Formula; Symmetry; System; Method; Remark; Substitution energy [eV]
orthorhombic Ba2Ga4Pd3Pt; No. 21; zinc dopant on a palladium site (Zn_Pd) (5-fold site), 1 in 9; r2SCAN; doubtful: it includes the strain energy of another functional's geometry; 0.92
MgBiO3; R3; Li substituting for Mg (site 1 of 2), 1 in 8; PBEsol; -; 2.60
HfNb2C3; P-3m1; W substituting for Nb, 1 in 8; r2SCAN; -; 1.66
AgBiTe2; R-3m; Sb substituting for Te, 1 in 14; LDA; doubtful: it includes the strain energy of another functional's geometry; 0.55
orthorhombic Nb2Si4TiW; No. 25; molybdenum dopant on a tungsten site (Mo_W), 1 in 4; r2SCAN; -; -0.38
HfZrTi2N4; P4/mmm; Ge substituting for Ti, 1 in 8; r2SCAN; -; 5.57
Al8C3N4; R-3m; Br substituting for C (4-fold site), 1 in 9; PET-MAD-S 1.6 (machine-learned potential); -; 0.95
tetragonal Li8N2Te; No. 109; phosphorus dopant on a tellurium site (P_Te), 1 in 4; r²SCAN+D3(BJ)-ATM; -; 2.15
monoclinic As2BaO6; No. 15; phosphorus dopant on an arsenic site (P_As) (6-fold site), 1 in 8; r²SCAN+D3(BJ); -; -2.34
rhombohedral Ga2MgPt2Zn2; No. 166; aluminum dopant on a platinum site (Al_Pt), 1 in 8; SevenNet-l3i5 (machine-learned potential); -; 1.74
orthorhombic Ge2SnZr5; No. 69; antimony dopant on a germanium site (Sb_Ge), 1 in 8; OFR2; doubtful: it includes the strain energy of another functional's geometry; 0.33
orthorhombic Ag2SiSrTe4; No. 23; antimony dopant on a silicon site (Sb_Si), 1 in 4; HSE06; doubtful: it includes the strain energy of another functional's geometry; 1.23
hexagonal Ni12P7Y2; No. 174; sulfur dopant on a phosphorus site (S_P) (3-fold site), 1 in 14; r2SCAN; -; 0.47
Cu2InAlO4; Pmma; Pb substituting for Cu (site 1 of 2), 1 in 8; HSE06; doubtful: it includes the strain energy of another functional's geometry; 1.90
RbSb2Se4; P-1; S substituting for Se (site 3 of 4), 1 in 24; SevenNet-l3i5+D3(BJ) (machine-learned potential); doubtful: it relaxed to a cell whose proportions differ from the given one's by over 8%; -0.25
CaF2-type CoSi2; -; indium dopant on a cobalt site (In_Co), 1 in 16; PBEsol; -; 3.97